Cl6ScTl3 in P2_1/c by DFT (r2SCAN) => net magnetic moment 0.00 μB per atom